We ran a mean-field microkinetic model on optB88-vdW//rev-vdW-DF2 (worse than guessing on published processes) on thermal ALD of Ru on Ru(0001) from RuF5, then CH3CH2I, then H2 (doses: 10 Pa for 2 s then 100 Pa for 10 s then 100 Pa for 10 s, with 5 s purges) (remark: this model missed its lab check; self-limited growth) and found that its net Ru growth per cycle at 100 °C is 1.4 atoms/nm² and its net Ru growth per cycle at 400 °C is 0.69 atoms/nm².

When thermal ALD of RuSi using RuH2(PF3)4 followed by SiHCl3 and then H2 on Ru/Si-terminated CsCl-type RuSi(110) (doses: 10 Pa for 2 s then 100 Pa for 10 s then 100 Pa for 10 s, with 5 s purges) is calculated with a mean-field microkinetic model on r2SCAN+rVV10//rev-vdW-DF2 (worse than guessing on published processes) (remark: this model missed its lab check; growth from the precursor alone may be false; some by-products' volatility is assumed; self-limited growth; the precursor alone deposits more if its residues can form a compound; growth that counts as self-limited may still rise with the dose), the net Ru growth per cycle at 400 °C is 6.2 atoms/nm² and the net Si growth per cycle at 400 °C is 7.5 atoms/nm².